First-principles data

HfO2:Al (Pca2₁, 12.5% cation-site substitution, 3.12% of O sites vacant for charge balance) ((111) epitaxial film, -2% biaxial strain, alloy modeled by one Hf28Al4O62 SQS, polarization reversal of 32 formula units along the lowest path found without constraints) was studied in r²SCAN+rVV10 (remark: a more distorted form of the stress-free polar phase is lower; the saddle is unconfirmed), where its cell volume per cation at the saddle point equals 32.06 Å3 and its calculated energy band gap (at the transition state) equals 4.26 eV.
Within rev-vdW-DF2, a Rh_PtV_Se defect pair in a free-standing 1T-PtSe2 monolayer is found to have a most stable charge state for EF at midgap of 0.00 e.